{"formula": "ordered Mg0.5Zn0.5Ag", "sg": "I-4m2", "xc": "DFT (r2SCAN)", "Ag 4d orbital occupancy per atom": 9.9, "centroid of the occupied Ag 4d PDOS (EF = 0) [eV]": -5.34, "Zn 3d orbital occupancy per atom": 10, "centroid of the occupied Zn 3d PDOS (EF = 0) [eV]": -7.68}
{"formula": "Ca2Ag3Sn4", "sg": "Fmmm", "xc": "DFT (r2SCAN)", "worst-axis ρ0λ [×10⁻¹⁶ Ω m²]": 21.2}
{"formula": "CaPd3P", "sg": "P4/nmm", "xc": "DFT (r2SCAN)", "principal component of the electric field gradient at the calcium site [×10²¹ V/m²]": 0.28, "Ca quadrupolar asymmetry parameter ηQ": 0.00, "magnitude of the Ca quadrupole coupling constant [MHz]": 0.274, "max. NQR freq. (Ca) [MHz]": 0.059, "principal component of the electric field gradient at the phosphorus site [×10²¹ V/m²]": -1.24, "P quadrupolar asymmetry parameter ηQ": 0.00}
{"formula": "MgFe22B6", "sg": "Fm-3m", "xc": "DFT (r2SCAN)", "avg. Bader vol. (Mg) [Å^3]": 4.8, "avg. Bader vol. (Fe) [Å^3]": 11.3, "avg. Bader vol. (B) [Å^3]": 9.2}
{"formula": "Na3Pu2SnS6", "sg": "C2/m", "xc": "DFT (r2SCAN)", "atomic volume [Å^3/atom]": 23.7}
{"formula": "BaBi(SeO3)2Cl", "sg": "Cmc21", "xc": "DFT (r2SCAN)", "Ba 5p orbital occupancy per atom": 6.0, "Ba 5p-band center vs. VBM (occupied states) [eV]": -10.38, "Bi 6s orbital occupancy per atom": 1.9, "Bi 6s-band center vs. VBM (occupied states) [eV]": -8.16, "Bi 6p orbital occupancy per atom": 1.3, "Bi 6p-band center vs. VBM (occupied states) [eV]": -3.67}
{"formula": "MnZrV2O6", "sg": "P1", "xc": "r²SCAN+U", "depth of the opposite-spin VBM below the overall VBM [eV]": 0.82, "onset of opposite-spin states above the bottom of the conduction band [eV]": 0.98}
{"formula": "Y4SbSe3", "sg": "Cmmm", "xc": "r²SCAN+rVV10", "interband contribution to ε2 at 0.5 eV": 62, "interband contribution to ε2 at 0.75 eV": 24, "interband contribution to ε2 at 1 eV": 9.1, "interband contribution to ε2 at 1.25 eV": 4.9, "interband contribution to ε2 at 1.5 eV": 3.9, "interband contribution to ε2 at 2 eV": 2.9}
{"formula": "Au4In2SnBi", "sg": "Fmmm", "xc": "DFT (r2SCAN)", "volume-normalized absorption cross section of a small nanosphere in water (400–700 nm) [μm²/μm³]": 7.3, "volume-normalized absorption cross section of a small nanosphere in water (700–1350 nm) [μm²/μm³]": 2.1}
{"formula": "TiV2P", "sg": "Cmcm", "xc": "DFT (r2SCAN)", "magnitude of the V quadrupole coupling constant [MHz]": 3.41, "max. NQR freq. (V) [MHz]": 0.684, "principal component of the electric field gradient at the phosphorus site [×10²¹ V/m²]": 1.12, "P quadrupolar asymmetry parameter ηQ": 0.42}
{"formula": "PN2H", "sg": "P212121", "xc": "DFT (r2SCAN)", "energy separation between the two highest valence bands [eV]": 0.34}
{"formula": "Ru2AlB2", "sg": "I4/mmm", "xc": "DFT (r2SCAN)", "worst-axis ρ0λ [×10⁻¹⁶ Ω m²]": 764}
{"formula": "CaSe2", "sg": "I4/mcm", "xc": "DFT (r2SCAN)", "B/G": 1.65, "longitudinal wave velocity [km s⁻¹]": 4.53, "transverse sound velocity [km s⁻¹]": 2.62, "mean sound velocity vm [km s⁻¹]": 2.91, "Debye temperature (ΘD) [K]": 298, "lower limit of lattice thermal conductivity [W/mK]": 0.64}
{"formula": "Li3NdBi2", "sg": "P-3m1", "xc": "DFT (r2SCAN)", "interband contribution to ε2 at 3 eV": 14, "interband contribution to ε2 at 5 eV": 9.4}
{"formula": "Sr2ZnAl", "sg": "R3m", "xc": "r²SCAN+rVV10", "CIELAB lightness": 82, "CIELAB a* (+ red, − green)": 2, "b* coordinate in CIELAB colour space": 10, "CIELAB chroma C*": 10}
{"formula": "NiCu6Zn12", "sg": "R-3", "xc": "DFT (r2SCAN)", "interband contribution to ε2 at 3 eV": 13, "interband contribution to ε2 at 5 eV": 5.6}
{"formula": "Pb3V2O8", "sg": "R-3m", "xc": "DFT (r2SCAN)", "effective mass of electrons in the (001) plane [m_e]": 5.5, "conduction-band effective mass along c [m_e]": 4.6}
{"formula": "CuNiGe2O6", "sg": "C2/c", "xc": "hybrid DFT (HSE06)", "calculated direct band gap [eV]": 3.59}
{"formula": "Ni4Ge3Te", "sg": "Pmm2", "xc": "DFT (r2SCAN)", "Te 5s orbital occupancy per atom": 1.8, "centroid of the occupied Te 5s PDOS (EF = 0) [eV]": -12.78, "Te 5p orbital occupancy per atom": 4.1, "centroid of the occupied Te 5p PDOS (EF = 0) [eV]": -4.94}
{"formula": "MoCuP2", "sg": "P63/mmc", "xc": "DFT (r2SCAN)", "magnitude of the Cu quadrupole coupling constant [MHz]": 12.7, "max. NQR freq. (Cu) [MHz]": 6.33, "principal component of the electric field gradient at the phosphorus site [×10²¹ V/m²]": 1.17, "P quadrupolar asymmetry parameter ηQ": 0.00}
{"formula": "Sr2MgNiIn6", "sg": "P-3m1", "xc": "DFT (r2SCAN)", "ħω_p [eV]": 4.22, "Fermi velocity vF (rms) [×10⁵ m/s]": 6.25, "product of electrical resistivity ρ and carrier mean free path λ [×10⁻¹⁶ Ω m²]": 18.2, "smallest intraband plasma frequency [eV]": 3.89, "maximum plasma energy ħω_p [eV]": 4.38, "product of resistivity and electron mean free path along the most favourable axis [×10⁻¹⁶ Ω m²]": 17.7}
{"formula": "GdSb3O9", "sg": "P21/m", "xc": "DFT (r2SCAN)", "Sb 5p orbital occupancy per atom": 1.1, "Sb 5p-band center vs. VBM (occupied states) [eV]": -4.96, "O 2p orbital occupancy per atom": 5.0, "O 2p-band center vs. VBM (occupied states) [eV]": -2.61}
{"formula": "Ag5Ga", "sg": "C2/m", "xc": "DFT (r2SCAN)", "interband contribution to ε2 at 3 eV": 4.6, "interband contribution to ε2 at 5 eV": 3.6}
{"formula": "SrRhGeSi2", "sg": "I4mm", "xc": "DFT (r2SCAN)", "formation energy from the elements [eV per atom]": -0.62}